Calculated properties

SnGe5Se12 (C2), -1% uniaxial strain along [100] by DFT-HSE06 → calculated bandgap 2.55 eV
SiGe (P6̄m2), (101̄0)-plane biaxial strain: +1.5% by GW (G₀W₀@r²SCAN) → calculated bandgap 0.85 eV [experiment: Si0.5Ge0.5 (alloy, amorphous): optical gap 1.43 eV (film, hydrogenated a-Si,Ge:H, about 50 at.% Ge, magnetron sputtered, Tauc plot)]
CO₂ (P4₂/mnm), at a pressure of 2 GPa by HSE06+D3 → calculated bandgap 8.42 eV
Si₇Ge₂Sn₅ (R3m), at a pressure of 2 GPa by DFT-r2SCAN (remark: doubtful: the gap is so narrow that the bands may be crossed or inverted) → calculated bandgap 0.11 eV
Ga₄Te₂SeS (Pm), ε = +2% along [010], all other strain components zero by HSE06+D3 → calculated bandgap 1.03 eV
AgCu₃Al₆ (P3m1) by DFT-HSE06 → calculated bandgap 0.00 eV
TiAg₆Al₆ (Immm), same cell size and shape as TiCu₆Al₆ by DFT-r2SCAN → calculated bandgap 0.00 eV
Ga2Si2O7 (C2/m), -1.2% uniaxial strain along [001] by RS-DDH → calculated bandgap 6.80 eV